{"compound": "Al4SiO8", "space_group": "C2/m", "system": "at 1.5 GPa", "experimental value": "Al4SiO8 (mullite, Pbam) at ambient pressure: density = 3.096 g/cm³ (single crystal, 298 K)", "method": "r²SCAN", "unit cell dimension a [Å]": 11.72, "unit cell dimension b [Å]": 2.850, "c-axis lattice parameter [Å]": 9.018, "ρ [g/cm^3]": 3.578, "nearest-neighbor distance averaged over all atoms [Å]": 1.759, "mean radius of the first coordination shell around the aluminum site [Å]": 1.846}
{"compound": "ordered W0.75Mo0.25STe", "space_group": "Pm", "method": "r2SCAN+D3(BJ)", "formation energy per atom [eV atom⁻¹]": -0.43}
{"compound": "Al8BC5", "space_group": "R-3m", "method": "PBE", "calculated Eg [eV]": 0.00}
{"compound": "ReVS2Se2", "space_group": "P-6m2", "method": "LDA", "density of states within about 0.2 eV of the Fermi energy [states/eV per atom]": 0.839, "spin polarisation of the electronic states near the Fermi level [%]": -10.46, "max. atomic spin moment ms [μ_B]": 0.394}